Formula & Symmetry & Case & Theory & Calculated E$_{gap}$ [eV] \\
\hline
Fe$_{2}$O$_{9}$PbSr$_{3}$ & P-3m1 & - & PBEsol+DMFT & 0.00 \\
Ge$_{3}$Ir$_{2}$Ti$_{3}$(10-10) surface & P-62m & 18.3 Å slab & r²SCAN+SOC & 0.00 \\
Al$_{2}$O$_{7}$V$_{2}$ & C2/c & - & HISS & 3.67 \\
Ga$_{3}$NiSr(100) surface & I4mm & 4.3 Å slab & HSE06 hybrid DFT & 0.00 \\